BaCa2Zn (P4/mmm) | r2SCAN+SOC | average DOS within approximately ±0.2 eV of the Fermi level 1.005 states/eV per atom | average v_F 3.033 10⁵ m/s
Cu4Ni (C2/m, No. 12) | r2SCAN | average DOS within approximately ±0.2 eV of the Fermi level 0.412 states/eV per atom | intraband plasma frequency ω_p (isotropic average) 6.760 eV | direction-averaged ρλ 7.615 10⁻¹⁶ Ω m²
Ca3AlN3 (P4/mmm, No. 123), +2% [001] uniaxial strain, lateral dimensions fixed | LDA | average DOS within approximately ±0.2 eV of the Fermi level 0.256 states/eV per atom
MgYAu2 (Fm-3m, No. 225) | HSE06 | average DOS within approximately ±0.2 eV of the Fermi level 0.505 states/eV per atom | average v_F 8.334 10⁵ m/s